PdPtSi₂ (0 1 0) surface (Pmc2₁), 12.1 Å slab by PBE -> specific surface energy 1.87 J/m^2
hexagonal La₂O₃ (P-3m1) by r2SCAN -> calculated min. direct gap 4.363 eV; vs experimental value: La2O3 (C-form, Ia-3): optical gap 5.6 eV (film, onset of strong absorption, UV absorption edge)
Bi₂InTl (Pmma), Mg dopant on an In site, dopant: Mg, 12.5% by r2SCAN (remark: doubtful: the cells may differ in a second way, such as a distortion that only some of them made, so their differences needn't come from the stated change) -> DOS within ~0.4 eV of E_F 0.418 states/eV per atom
ordered Ga₀.₂₅Al₀.₇₅N (0 1 0) surface (Cm), 6.3 Å slab by HSE06@PBE -> EA 2.94 eV
Pt₃NiGeSi₃ (Pm) by PBE -> volume 15.0 Å^3/atom
TaFeBa₂O₆ (P4/mmm), H dopant on an O site (next to 2 Fe), dopant: H, 8.33% by LDA -> DOS within ~0.4 eV of E_F 0.220 states/eV per atom, spin polarization near the Fermi level -77.99 %
Mg₃AsP (Cmme) by HSE06@PBE -> calculated band-gap energy 1.16 eV
ordered Sn₀.₂₅Ge₀.₇₅Se₀.₅Te₀.₅ (0 1 0) surface (Cm), 10.3 Å slab by PBEsol -> VBM depth below vacuum 4.65 eV